Computed values

According to PET-OMat-S (machine-learned potential), the (110) surface of FeAl (space group Pm-3m) (10.1 Å film) has a surface energy σ of 1.86 J m-2. According to DFT (LDA), a neutral missing Re atom in Re3MoO12 (space group #229) (32-atom cell) has a mean radial displacement of the defect's first coordination shell (positive outward) of 0.092 Å and a maximum atomic displacement in the host lattice of 0.106 Å. According to CHGNet 0.3.0 (machine-learned potential), the (1 1 1) face of face-centered cubic gold (4.7 Å film) has a surface energy σ of 0.35 J m-2. As measured, Au (fcc, Fm-3m) has a mean surface energy of 1.4 J/m² (solid surface tension). At the DFT-PBEsol level, the (0 1 0) face of NbAl (space group #65) (19.3 Å film) shows a WF of 4.19 eV.